First-principles data

SrMg6Si2 (space group P4/mmm, no. 123) by DFT-r2SCAN => colour CIELAB (L*) 86, colour CIELAB (a*) -3, colour CIELAB (b*) 1, colour CIELAB (C*) 3
Mn2CoGe (space group P4/mmm) by DFT-r2SCAN => bulk modulus 132 GPa
Pd5AlSe (space group P4/mmm, no. 123) by DFT-r2SCAN => elastic constant (C11) 188 GPa, elastic constant (C12) 129 GPa, elastic constant (C13) 130 GPa, elastic constant (C33) 185 GPa, elastic constant (C44) 62.2 GPa, elastic constant (C66) 56.0 GPa
Y7AlS5 (space group Cmcm, no. 63) by DFT-r2SCAN => mean Bader charge (Y) 1.57 e, mean Bader charge (Al) -2.25 e, mean Bader charge (S) -1.71 e
La2YCoBi (space group P4/mmm) by r²SCAN+rVV10 => electrons per atom (filled shells, La 5d) 2.4, band centre from the Fermi level (filled shells, La 5d) -2.18 eV, electrons per atom (filled shells, La 4f) 0.3, band centre from the Fermi level (filled shells, La 4f) -1.60 eV, electrons per atom (filled shells, Y 4d) 1.8, band centre from the Fermi level (filled shells, Y 4d) -2.07 eV
PbSeO3 (space group P2_1/c, no. 14) by DFT-HSE06 => calculated least direct gap 4.65 eV, calculated band gap with spin-orbit coupling 4.17 eV, calculated least direct gap with spin-orbit coupling 4.30 eV; vs lab value: PbSeO3 (P21/m): band gap = 3.17 eV
MgZr2In3 (space group Cmmm) by DFT-r2SCAN => reflectance (450 nm) 53 %, reflectance (550 nm) 50 %, reflectance (633 nm) 49 %, reflectance (650 nm) 49 %
Sr2Cu2FeAlO7 (space group Ima2, no. 46) by r²SCAN+U => electrons per atom (filled shells, O 2p) 5.2, band centre from the valence band top (filled shells, O 2p) -2.46 eV
4H-Ge by DFT-HSE06 => calculated least direct gap 0.57 eV, calculated band gap with spin-orbit coupling 0.47 eV, calculated least direct gap with spin-orbit coupling 0.47 eV
YNi4Pt (space group F-43m, no. 216) by DFT-r2SCAN => magnetisation 0.29 T, spin polarisation at Fermi level -67 %
La5NiPb3 (space group P63/mcm) by DFT-r2SCAN => electrons per atom (filled shells, La 5d) 2.0, band centre from the Fermi level (filled shells, La 5d) -1.69 eV, electrons per atom (filled shells, La 4f) 0.1, band centre from the Fermi level (filled shells, La 4f) -1.27 eV, electrons per atom (filled shells, Ni 3d) 8.9, band centre from the Fermi level (filled shells, Ni 3d) -2.00 eV
BiPt2Te2 (space group P6_3/mmc, no. 194) by r²SCAN+rVV10 => electrons per atom (filled shells, Bi 6s) 1.8, band centre from the Fermi level (filled shells, Bi 6s) -11.40 eV, electrons per atom (filled shells, Bi 6p) 3.1, band centre from the Fermi level (filled shells, Bi 6p) -4.09 eV, electrons per atom (filled shells, Pt 5d) 9.0, band centre from the Fermi level (filled shells, Pt 5d) -3.62 eV
Hf2Pt9Sn (space group P4/mmm, no. 123) by DFT-r2SCAN => electrons per atom (filled shells, Sn 5p) 2.5, band centre from the Fermi level (filled shells, Sn 5p) -5.35 eV
Ni2FeAl (space group Fm-3m, no. 225) by r²SCAN with spin–orbit coupling => spin magnetisation 0.96 T
BaEr2Se4 (space group Pnma, no. 62) by r²SCAN+rVV10 => elastic constant (C44) 38.8 GPa, elastic constant (C55) 26.8 GPa, elastic constant (C66) 32.6 GPa
Sr2Pt4CuAs3 (space group P-4m2, no. 115) by DFT-r2SCAN => mean Bader basin volume (Sr) 17.5 Å³, mean Bader basin volume (Pt) 22.8 Å³, mean Bader basin volume (Cu) 13.6 Å³, mean Bader basin volume (As) 18.2 Å³
CoNiPd (space group I4mm) by DFT-r2SCAN => volume 12.2 Å³/atom
SrLaMnFeO6 (space group Pmma, no. 51) by DFT-HSE06 => calculated least direct gap 2.32 eV
Ho2Ti3Si4 (space group P4_12_12, no. 92) by DFT-r2SCAN => electrons per atom (filled shells, Ho 5d) 2.4, band centre from the Fermi level (filled shells, Ho 5d) -2.46 eV, electrons per atom (filled shells, Ti 3d) 2.9, band centre from the Fermi level (filled shells, Ti 3d) -1.48 eV, electrons per atom (filled shells, Si 3p) 3.1, band centre from the Fermi level (filled shells, Si 3p) -2.76 eV
MnSnSbO6 (space group C2/c, no. 15) by r²SCAN+U => calculated band gap 0.82 eV
La4SbAsS2 (space group P2/m, no. 10) by r²SCAN+rVV10 => plasma frequency 3.49 eV, rms Fermi velocity 5.80 ×10⁵ m/s, resistivity times mean free path 24.3 ×10⁻¹⁶ Ω m², lowest plasma frequency 3.29 eV, highest plasma frequency 3.75 eV, resistivity times mean free path along best axis 21.1 ×10⁻¹⁶ Ω m²
Cs2CeTe3O12 (space group R-3m, no. 166) by r²SCAN shifted to the HSE06 gap => refractive index at 589 nm (across c) 1.90, refractive index at 589 nm (along c) 1.96
La2Pd3Zn4Al (space group P-4m2, no. 115) by DFT-r2SCAN => electrons per atom (filled shells, La 5d) 2.3, band centre from the Fermi level (filled shells, La 5d) -2.33 eV, electrons per atom (filled shells, La 4f) 0.2, band centre from the Fermi level (filled shells, La 4f) -1.77 eV, electrons per atom (filled shells, Pd 4d) 9.4, band centre from the Fermi level (filled shells, Pd 4d) -3.29 eV
Sc5Mg2Ni2Cu (space group P4/mbm, no. 127) by DFT-r2SCAN => electrons per atom (filled shells, Sc 3d) 2.0, band centre from the Fermi level (filled shells, Sc 3d) -1.62 eV, electrons per atom (filled shells, Ni 3d) 8.9, band centre from the Fermi level (filled shells, Ni 3d) -2.31 eV, electrons per atom (filled shells, Cu 3d) 9.7, band centre from the Fermi level (filled shells, Cu 3d) -3.40 eV